Ca<sub>5</sub>Ge<sub>3</sub> [I4/mcm], neutral Ca vacancy (V<sub>Ca</sub>) (4-fold site), 32-atom simulation cell; HISS (remark: doubtful: the average over energy may be far from the value at the Fermi level itself, and can even change the other way); average DOS within approximately ±0.4 eV of the Fermi level: 0.448 states/eV per atom
Pt<sub>3</sub>Al<sub>2</sub> [P6<sub>3</sub>/mmc]; r2SCAN+SOC; average DOS within approximately ±0.4 eV of the Fermi level: 0.224 states/eV per atom
Cu2O [P43212]; WC; average DOS within approximately ±0.4 eV of the Fermi level: 0.080 states/eV per atom
RhPt<sub>2</sub>ZnO<sub>6</sub> [Cmmm], Pd substituting for Pt (Pd<sub>Pt</sub>), on 1 of 6 sublattice sites; PBEsol; average DOS within approximately ±0.4 eV of the Fermi level: 0.300 states/eV per atom; near-E<sub>F</sub> spin polarization: -19.69 %
C15 TaV2 [Fd-3m]; revTPSS; average DOS within approximately ±0.4 eV of the Fermi level: 1.383 states/eV per atom
HfMoCN [P31m], Cr substituting for Mo (6-fold site), 16.7% Cr; HSEsol; average DOS within approximately ±0.4 eV of the Fermi level: 0.318 states/eV per atom
Sr<sub>2</sub>Cu<sub>3</sub>NiAs<sub>4</sub> [P-4m2], neutral Ni antisite on the Cu site (Ni<sub>Cu</sub>) (4-fold site), 30-atom simulation cell; BEEF-vdW; average DOS within approximately ±0.4 eV of the Fermi level: 0.461 states/eV per atom
Hf9TiIn2 [P4/mmm], Ta substituting for Hf (site 2 of 4), 1 in 18; PBEsol; average DOS within approximately ±0.4 eV of the Fermi level: 1.065 states/eV per atom
Ca<sub>2</sub>PtAl<sub>3</sub> [R-3m], neutral Ca antisite on the Al site (Ca<sub>Al</sub>), 24-atom simulation cell; optB86b-vdW; average DOS within approximately ±0.4 eV of the Fermi level: 0.485 states/eV per atom
6H-BaFeO<sub>3</sub>, Pb substituting for Fe (Pb<sub>Fe</sub>) (site 2 of 2), on 1 of 6 sublattice sites; HSEsol (remark: doubtful: the cell isn't fully relaxed); average DOS within approximately ±0.4 eV of the Fermi level: 0.000 states/eV per atom; total magnetization of the cell: 18 μ_B; maximum local spin moment: 3.980 μ_B
trigonal Mg6IrBi2 [P31m]; r2SCAN+rVV10; average DOS within approximately ±0.4 eV of the Fermi level: 0.352 states/eV per atom
Fe3W [Pm-3m]; PBEsol; average DOS within approximately ±0.4 eV of the Fermi level: 1.112 states/eV per atom; near-E<sub>F</sub> spin polarization: -30.14 %; maximum local spin moment: 0.651 μ_B; MAE (positive for easy axis): 0.000 meV atom⁻¹; volumetric magnetocrystalline anisotropy K<sub>mc</sub> (positive for easy axis, negative for easy plane): 0.000 MJ/m³; orbital magnetic moment of the most magnetic element: 0.030 μ_B